Calculated properties

When a freestanding sheet of Hf2Sn2TeS3Se4 is calculated with WC (remark: doubtful: it includes the strain energy of another functional's geometry), the E_mix (reference: HfSnS2Se2 and HfSnTe2Se2 sheets of the same type) is -1.752 meV per atom.

When Nb3AlCN3 in Pmm2 is calculated with r²SCAN, the unit cell dimension a is 3.046 angstrom, the lattice parameter b is 4.358 angstrom, the c-axis length is 6.258 angstrom, the theoretical density is 7.190 g/cm3, the average nearest-neighbour interatomic distance is 2.122 angstrom and the mean separation ⟨d⟩ between niobium and its 6 closest neighbors is 2.213 angstrom.

When LiAgBi2I8 in C2/m, #12 is calculated with r²SCAN (remark: doubtful: the cell and its end members may not have kept one structure), the mixing energy relative to AgBiI4 and LiBiI4 in the Imma structure is 0.818 meV per atom.

When a nitrogen-for-carbon substitution (next to 3 Hf, 1 Nb and 2 Ti) in TiHf2NbC4 in P-1, #2 (on 1 of 16 sublattice sites) is calculated with r²SCAN, the density of states N(E) averaged over approximately E_F ± 0.4 eV is 0.228 states/eV per atom.

We ran SevenNet-0 (machine-learned potential) on TiMoCo2Si2(100) surface in Pmn2_1, #31 (film thickness 3.6 Å) and found that its specific surface energy is 2.21 J m⁻².

We ran LDA on Ta2NbSi6 in C222, #21 (remark: doubtful: it includes the strain energy of another functional's geometry) and found that its enthalpy of formation is -0.59 eV per atom.

We ran PET-OMAD-S (machine-learned potential) on Nb6AsP5(010) surface in Imm2, #44 (film thickness 5.0 Å) and found that its specific surface energy is 2.96 J m⁻².

We ran PBEsol on a neutral Co vacancy in CoBi in P63/mmc (32-atom cell, Co-rich) and found that its formation energy is -0.35 eV.

We ran r²SCAN on SiGe(100) surface in I-4m2, #119 (H-terminated 3.9 Å slab) and found that its ionisation energy is 5.13 eV.

We ran PBE on the (110) surface of Heusler FeCo2Ge in Fm-3m (4.0 Å film) and found that its vacuum work function is 4.45 eV.

We ran PET-OMat-S (machine-learned potential) on the neutral nitrogen self-interstitial in InGaN2 in Cm, #8 (36-atom cell, chemical potentials of the pure elements) and found that its formation energy is 3.06 eV.

We ran PBEsol on Ag substituting for Rh in AlRhCo2 in Pmmm (12.5% Ag) and found that its unit cell dimension a is 2.631 angstrom, its lattice parameter b is 3.561 angstrom, its c-axis length is 5.101 angstrom, its doped-site bond distance d_avg, averaged over the 12 nearest neighbours is 2.614 angstrom and its per-atom volume change ΔV/V_0 is 0.827 %.